Simulation summary

Cs₃AgH₄ in Imm2, no. 44 by PET-OMat-S (machine-learned potential) -> E_form -0.11 eV per atom
Hf₆ZrTiN₂ in P4/mmm, no. 123, P4/mmm ordering, 33% unlike pairs by SG4 -> density of states within about 0.4 eV of the Fermi energy 0.886 states/eV per atom
AlGa in R3̄m, no. 166, -1.5% (0001) biaxial strain, out-of-plane dimension fixed by AM05 -> density of states within about 0.2 eV of the Fermi energy 0.389 states/eV per atom, mean Fermi speed 14.22 10⁵ m/s
Li2SrAsP in I4mm by PET-MAD-S 1.6 (machine-learned potential) -> E_form -1.03 eV per atom
Sc2HfPd in P4/mmm by DFT-r2SCAN -> second-order elastic constant C13 73.02 GPa, second-order elastic constant C33 112.0 GPa, second-order elastic constant C44 51.16 GPa, Poisson's ratio (Voigt–Reuss–Hill average) 0.306, polycrystalline P-wave velocity 4.425 km s⁻¹, polycrystalline shear wave velocity 2.339 km s⁻¹
MgTiFe₄ in F4̄3m, no. 216 by DFT (LDA) (remark: without LO-TO splitting) -> highest Γ-point phonon frequency 404 1/cm
MnAu₃Mg in P2₁/m, no. 11, using the MnAu₃Al cell parameters by PBEsol+DMFT -> max. long-lived d moment (PM state) 3.715 Bohr magnetons, largest instantaneous d-electron local moment 3.814 Bohr magnetons
Sn₃SeTe₂ in I4/mmm, no. 139, +1.5% strain along [001], no Poisson relaxation by MS-B86bl -> strain energy Es 2.491 meV atom⁻¹, uniaxial stress (tension positive) 1.704 GPa